Computed values

With PBEsol on rescaled r²SCAN geometries, we obtain for a free-standing (100) nanofilm (thickness 3.09 nm) of cubic osmium monosilicide (Pm3̄m, #221) (21 atomic layers, both faces Si-terminated, 300 K, current along [010]) (remark: not checked against measurements; functionals differ widely on its moments) a ballistic conductance per unit width for a Fermi level shift of -0.2 eV of 22.3 G₀/nm, a ballistic conductance per unit width for a Fermi level shift of -0.1 eV of 22.3 G₀/nm, a ballistic conductance per unit width for a Fermi level shift of +0.1 eV of 19.3 G₀/nm and a ballistic conductance per unit width for a Fermi level shift of +0.2 eV of 18.5 G₀/nm. With PBEsol on rescaled r²SCAN geometries, we obtain for a free-standing (101) nanofilm (thickness 1.22 nm) of tetragonal zirconium trialuminide (I4/mmm, #139) (D023 structure, 25 atomic layers, both faces Al-terminated and cut 0.49 Å above the next Al layer, 300 K, current along [1-1-1]) (remark: not checked against measurements) a ballistic conductance per unit width for a Fermi level shift of -0.2 eV of 4.56 G₀/nm, a ballistic conductance per unit width for a Fermi level shift of -0.1 eV of 4.57 G₀/nm, a ballistic conductance per unit width for a Fermi level shift of +0.1 eV of 4.12 G₀/nm and a ballistic conductance per unit width for a Fermi level shift of +0.2 eV of 3.96 G₀/nm. With r2SCAN meta-GGA, we obtain for a free-standing (0001) nanofilm (thickness 1.76 nm) of hexagonal niobium disilicide (P6₂22, #180) (8 atomic layers, 300 K, current along [11-20]) (remark: not checked against measurements) a ballistic conductance normalised to width of 9.27 G₀/nm, a Sharvin conductance per unit area of 0.409 ×10¹⁵ S/m², a specific ballistic conductance (G/A) divided by its bulk value of 1.14 and a conductivity ratio σ/σ_bulk assuming equal, constant relaxation times of 0.785. Calculations on a free-standing 1.27 nm thick (10-10) film of Ti (P63/mmc) (10 atomic layers, both faces Ti-terminated and cut 0.85 Å above the next layer, 300 K, current along [0001]) with RPBE on rescaled r²SCAN geometries (remark: not checked against measurements; functionals differ widely on its moments) yield a ballistic conductance normalised to width of 8.27 G₀/nm, a Sharvin conductance per unit area of 0.499 ×10¹⁵ S/m², a specific ballistic conductance (G/A) divided by its bulk value of 0.723, a conductivity ratio σ/σ_bulk assuming equal, constant relaxation times of 0.451 and a relative contribution of the majority spin channel to the total ballistic conductance of 59 %. Calculations on a free-standing (111) nanofilm (thickness 5.12 nm) of cubic iridium (Fm3̄m, #225) (23 atomic layers, 300 K, current along [10-1]) with r2SCAN meta-GGA (remark: not checked against measurements) yield a ballistic conductance per unit width for a Fermi level shift of -0.2 eV of 115 G₀/nm, a ballistic conductance per unit width for a Fermi level shift of -0.1 eV of 113 G₀/nm, a ballistic conductance per unit width for a Fermi level shift of +0.1 eV of 113 G₀/nm and a ballistic conductance per unit width for a Fermi level shift of +0.2 eV of 112 G₀/nm. Calculations on a free-standing 1.3 nm thick (0001) film of TaN (P-6m2) (9 atomic layers, both faces Ta-terminated, with 6.7 N atoms/nm² adsorbed in an ordered layer on the top face, 300 K, current along [11-20]) with RPBE on rescaled r²SCAN geometries (remark: not checked against measurements; a slightly lower magnetic state may exist) yield a ballistic conductance normalised to width of 7.49 G₀/nm, a Sharvin conductance per unit area of 0.443 ×10¹⁵ S/m², a specific ballistic conductance (G/A) divided by its bulk value of 10.7 and a conductivity ratio σ/σ_bulk assuming equal, constant relaxation times of 9.49. With PBEsol on rescaled r²SCAN geometries, we obtain for a free-standing (110) nanofilm (thickness 2.29 nm) of cubic platinum dialuminide (Fm3̄m, #225) (11 atomic layers, 300 K, current along [1-10]) (remark: not checked against measurements) a ballistic conductance per unit width for a Fermi level shift of -0.2 eV of 20.4 G₀/nm, a ballistic conductance per unit width for a Fermi level shift of -0.1 eV of 21.1 G₀/nm, a ballistic conductance per unit width for a Fermi level shift of +0.1 eV of 21.0 G₀/nm and a ballistic conductance per unit width for a Fermi level shift of +0.2 eV of 21.1 G₀/nm. Calculations on a free-standing (100) nanofilm (thickness 0.69 nm) of tetragonal niobium arsenide (I4₁md, #109) (4 atomic layers, with 2.4 N atoms/nm² adsorbed in an ordered layer on the top face, 300 K, current along [010]) with PBEsol on rescaled r²SCAN geometries (remark: not checked against measurements; functionals differ widely on its moments) yield a ballistic conductance normalised to width of 2.66 G₀/nm, a Sharvin conductance per unit area of 0.300 ×10¹⁵ S/m², a specific ballistic conductance (G/A) divided by its bulk value of 5.52, a conductivity ratio σ/σ_bulk assuming equal, constant relaxation times of 1.80, a relative contribution of the majority spin channel to the total ballistic conductance of 43 % and a ballistic conductance relative to the clean film along the same crystal direction of 0.603. With RPBE on rescaled r²SCAN geometries, we obtain for a free-standing (0001) nanofilm (thickness 1.11 nm) of hexagonal molybdenum phosphide (P6̄m2, #187) (7 atomic layers, both faces Mo-terminated, with 5.5 Cl atoms/nm² adsorbed in an ordered layer on the top face, 300 K, current along [11-20]) (remark: not checked against measurements; the adsorbed atoms are so close that they probably repel and overlap) a ballistic conductance per unit width for a Fermi level shift of -0.2 eV of 9.46 G₀/nm, a ballistic conductance per unit width for a Fermi level shift of -0.1 eV of 9.13 G₀/nm, a ballistic conductance per unit width for a Fermi level shift of +0.1 eV of 7.04 G₀/nm and a ballistic conductance per unit width for a Fermi level shift of +0.2 eV of 7.06 G₀/nm. Calculations on a free-standing (110) nanofilm (thickness 1.06 nm) of cubic OsAl (Pm3̄m, #221) (5 atomic layers, 300 K, current along [1-10]) with RPBE on rescaled r²SCAN geometries (remark: not checked against measurements) yield a ballistic conductance normalised to width of 12.3 G₀/nm, a Sharvin conductance per unit area of 0.889 ×10¹⁵ S/m², a specific ballistic conductance (G/A) divided by its bulk value of 0.667 and a conductivity ratio σ/σ_bulk assuming equal, constant relaxation times of 0.506. Calculations on a free-standing (110) nanofilm (thickness 2.34 nm) of cubic purple gold (Fm3̄m, #225) (11 atomic layers, 300 K, current along [001]) with PBEsol + non-self-consistent spin-orbit coupling on rescaled r²SCAN geometries (remark: not checked against measurements) yield a ballistic conductance normalised to width of 13.3 G₀/nm, a Sharvin conductance per unit area of 0.441 ×10¹⁵ S/m², a specific ballistic conductance (G/A) divided by its bulk value of 0.667 and a conductivity ratio σ/σ_bulk assuming equal, constant relaxation times of 0.384. With RPBE on rescaled r²SCAN geometries, we obtain for a free-standing (010) nanofilm (thickness 1.45 nm) of orthorhombic titanium monosilicide (Pnma, #62) (8 atomic layers, 300 K, current along [100]) (remark: not checked against measurements) a ballistic conductance per unit width for a Fermi level shift of -0.2 eV of 5.75 G₀/nm, a ballistic conductance per unit width for a Fermi level shift of -0.1 eV of 4.21 G₀/nm, a ballistic conductance per unit width for a Fermi level shift of +0.1 eV of 3.93 G₀/nm and a ballistic conductance per unit width for a Fermi level shift of +0.2 eV of 4.82 G₀/nm. Calculations on a free-standing (001) nanofilm (thickness 0.55 nm) of orthorhombic zirconium disilicide (Cmcm, #63) (3 atomic layers, 300 K, current along [100]) with r2SCAN meta-GGA (remark: not checked against measurements) yield a ballistic conductance per unit width for a Fermi level shift of -0.2 eV of 4.81 G₀/nm, a ballistic conductance per unit width for a Fermi level shift of -0.1 eV of 4.97 G₀/nm, a ballistic conductance per unit width for a Fermi level shift of +0.1 eV of 5.36 G₀/nm and a ballistic conductance per unit width for a Fermi level shift of +0.2 eV of 5.06 G₀/nm. With PBEsol + non-self-consistent spin-orbit coupling on rescaled r²SCAN geometries, we obtain for a free-standing (101̄0) nanofilm (thickness 0.8 nm) of trigonal Pt₂Al₃ (P3̄m1, #164) (7 atomic layers, both faces Al-terminated, 300 K, current along [0001]) (remark: not checked against measurements) a ballistic conductance normalised to width of 2.36 G₀/nm, a Sharvin conductance per unit area of 0.229 ×10¹⁵ S/m², a specific ballistic conductance (G/A) divided by its bulk value of 0.751 and a conductivity ratio σ/σ_bulk assuming equal, constant relaxation times of 0.626. With PBEsol on rescaled r²SCAN geometries, we obtain for a free-standing 0.22 nm thick (100) film of TaC (Fm-3m) (1 atomic layer, 300 K, current along [011]) (remark: not checked against measurements) a ballistic conductance normalised to width of 2.37 G₀/nm, a Sharvin conductance per unit area of 0.827 ×10¹⁵ S/m², a specific ballistic conductance (G/A) divided by its bulk value of 0.764, a conductivity ratio σ/σ_bulk assuming equal, constant relaxation times of 0.384 and a relative contribution of the majority spin channel to the total ballistic conductance of 77 %. With PBEsol on rescaled r²SCAN geometries, we obtain for a free-standing 1.2 nm thick (10-10) film of TaSi2 (P6222) (17 atomic layers, both faces Si-terminated and cut 0.66 Å above the next Si layer, 300 K, current along [0001]) (remark: not checked against measurements) a ballistic conductance normalised to width of 5.94 G₀/nm, a Sharvin conductance per unit area of 0.386 ×10¹⁵ S/m², a specific ballistic conductance (G/A) divided by its bulk value of 1.12 and a conductivity ratio σ/σ_bulk assuming equal, constant relaxation times of 0.399. Calculations on a free-standing 0.44 nm thick (110) film of Os2Al3 (I4/mmm) (2 atomic layers, 300 K, current along [1-1-1]) with PBEsol + non-self-consistent spin-orbit coupling on rescaled r²SCAN geometries (remark: not checked against measurements) yield a ballistic conductance per unit width for a Fermi level shift of -0.2 eV of 2.76 G₀/nm, a ballistic conductance per unit width for a Fermi level shift of -0.1 eV of 2.89 G₀/nm, a ballistic conductance per unit width for a Fermi level shift of +0.1 eV of 1.69 G₀/nm and a ballistic conductance per unit width for a Fermi level shift of +0.2 eV of 1.31 G₀/nm. With PBEsol on rescaled r²SCAN geometries, we obtain for a free-standing (0001) nanofilm (thickness 2.9 nm) of hexagonal rhenium (P6₃/mmc, #194) (13 atomic layers, 300 K, current along [1-100]) (remark: not checked against measurements; a lower magnetic state may have been missed) a ballistic conductance per unit width for a Fermi level shift of -0.2 eV of 47.1 G₀/nm, a ballistic conductance per unit width for a Fermi level shift of -0.1 eV of 44.7 G₀/nm, a ballistic conductance per unit width for a Fermi level shift of +0.1 eV of 40.5 G₀/nm and a ballistic conductance per unit width for a Fermi level shift of +0.2 eV of 39.7 G₀/nm.